Q: What does PET-OMAD-S (machine-learned potential) give for MoMn2Si in Fm-3m?
A: The aggregate compressional wave velocity V_P is 7.054 km s⁻¹, the S-wave velocity of the polycrystalline material is 3.652 km s⁻¹ and the Debye temperature from elastic wave velocities is 535.7 K.

Task: estimate the PBEsol result for MgCd5Te6 in R3.
Answer: mean atomic volume 34 Å³/atom